Simulation summary

formula & case & functional & remark & adsorbate-induced vacuum level shift relative to the adsorbate-free surface [eV] \\
\hline
F-terminated monoclinic HfO$_{2}$(001) (7.6 bridging F/nm²) & intact adsorbed CF4, surface coverage 0.95 nm⁻² & r2SCAN on r2SCAN+rVV10 geometries & one of several forms of this termination; the surface is metastable, as it has a lower form & -0.34 \\